First-principles data

Crystal  Space group  Case  Method  Remark  Result
cubic yttrium(III) oxide  Ia-3  bismuth-on-yttrium substitution, on the 8a site with 6 O neighbours at a mean 2.28 Å  r2SCAN with HSE06 band edges  such peaks were too low in GaN  emission peak energy for radiative electron capture in charge state +2 2.67 eV
beta-trisilicon tetranitride  P6_3/m  interstitial manganese  r2SCAN with HSE06 band edges  a lower state may be missing; such peaks were too low in GaN  emission peak energy for radiative electron capture in charge state +2 2.43 eV
Dy2O3 (dysprosium(III) oxide)  Ia-3  interstitial phosphorus  r2SCAN with HSE06 band edges  a lower state may be missing; such peaks were too low in GaN  PL peak position for radiative hole capture by the -1 charge state 2.36 eV
zinc-blende aluminium arsenide  F-43m  antimony-on-aluminum substitution  r2SCAN with HSE06 band edges  such peaks were too low in GaN  emission peak energy for radiative electron capture in charge state +2 0.95 eV
ordered Ga0.125Al0.875N  Cm  cobalt-on-aluminum substitution, an ordered alloy, on the 2a site with 4 N neighbours at a mean 1.90 Å  r2SCAN with HSE06 band edges  such peaks were too low in GaN; this method missed its lab check on levels  emission peak energy for radiative electron capture in charge state 0 2.27 eV
rhombohedral YOF  R-3m  interstitial B  r2SCAN with HSE06 band edges  a lower state may be missing; such peaks were too low in GaN  PL peak position for radiative hole capture by the +1 charge state 2.05 eV
HfZrO4  Cmmm  interstitial Al  r2SCAN with HSE06 band edges + a polaron self-interaction correction  a lower state may be missing; such peaks were too low in GaN  PL peak position for radiative hole capture by the +2 charge state 3.43 eV
zinc-blende gallium monophosphide  -  iron-on-gallium substitution  r2SCAN with HSE06 band edges  such peaks were too low in GaN; this method missed its lab check on levels  emission peak energy for radiative electron capture in charge state 0 1.15 eV
ferroelectric lithium metatantalate  -  interstitial molybdenum  r2SCAN with HSE06 band edges  a lower state may be missing; an unsure finite-size correction; the guest may have taken a host atom's site; such peaks were too low in GaN  PL peak position for radiative hole capture by the +4 charge state 1.72 eV
cubic aluminium antimonide  -  interstitial phosphorus  r2SCAN+rVV10 with HSE06 band edges  a lower state may be missing; a charge may not be stable; such peaks were too low in GaN  emission peak energy for radiative electron capture in charge state 0 0.83 eV
monoclinic HfO2  P21/c  Cd on Hf's site  r2SCAN with HSE06 band edges + a polaron self-interaction correction  a charge may not be stable; such peaks were too low in GaN  emission peak energy for radiative electron capture in charge state -1 3.40 eV
2H-tungsten(IV) selenide  -  sodium-on-tungsten substitution  r2SCAN+rVV10 with HSE06 band edges  such peaks were too low in GaN  PL peak position for radiative hole capture by the -2 charge state 0.88 eV
ordered Sc0.125Al0.875N  Cm  interstitial tantalum, an ordered alloy  r2SCAN with HSE06 band edges  a lower state may be missing; an unsure finite-size correction; such peaks were too low in GaN  PL peak position for radiative hole capture by the +2 charge state 2.14 eV
wurtzite aluminium nitride  -  interstitial tantalum  r2SCAN with HSE06 band edges  a lower state may be missing; an unsure finite-size correction; such peaks were too low in GaN  PL peak position for radiative hole capture by the +2 charge state 2.38 eV
B-Ta2O5  C2/c  F on O's site, on the 8f site with 2 Ta neighbours at a mean 1.92 Å  r2SCAN with HSE06 band edges + a polaron self-interaction correction  such peaks were too low in GaN; this method missed its lab check on levels  PL peak position for radiative hole capture by the 0 charge state 3.66 eV
diamond cubic elemental silicon  -  interstitial arsenic  r2SCAN with HSE06 band edges  a lower state may be missing; such peaks were too low in GaN  emission peak energy for radiative electron capture in charge state +1 0.44 eV